{"formula": "CuAg2InP2O8", "sg": "C2/m", "xc": "HSE06", "mean bond length at the Ag site for 2-fold coordination [Å]": 2.470, "mean bond length at the Cu site for 2-fold coordination [Å]": 1.883}